- BaO(100) [Fm3̄m]/Cu₃TaSe₄(110) [P4̄3m] interface, coincidence cell 2: r²SCAN+rVV10 with HSE06 band edges VBM of the film relative to the substrate -0.481 eV, CBM of the film relative to the substrate 0.352 eV
- YF₃(101) [Pnma]/InSe(0001) [P6₃/mmc] interface: r²SCAN+rVV10 with HSE06 band edges VBM of the film relative to the substrate -4.78 eV, CBM of the film relative to the substrate 4.41 eV
- PtS(110) [P4₂/mmc]/ZnGa₂O₄(111) [Fd3̄m] interface: r²SCAN+rVV10 with HSE06 band edges VBM of the film relative to the substrate 1.73 eV, CBM of the film relative to the substrate -1.12 eV
- DyNiSb(110) [F4̄3m]/MoTe₂(0001) [P6₃/mmc] interface: r²SCAN+rVV10 with HSE06 band edges (remark: 4f levels left out) VBM of the film relative to the substrate 0.748 eV, CBM of the film relative to the substrate -0.0288 eV